{"compound": "half-Heusler GeIrTa", "system": "element: Ge", "method": "PBEsol, harmonic", "1D u_rms (Ge, 298 K, PBEsol) [Å]": 0.064}